Calculated properties

monoclinic Ba₂CaB₂O₆ in C2/m, #12, potassium atom occupying a barium lattice site, in the growth limit that most favours this defect
functional: r2SCAN with HSE06 band edges
remark: further charges may be stable
formation energy (charge 0, Fermi level at VBM): 0.89 eV
formation energy (charge -1, Fermi level at VBM): 2.10 eV